crystal; system; method; surface energy [J/m^2]
(110)-oriented CsCl-type ScRu surface; 6.7 Å thin film; DFT (PBEsol); 2.13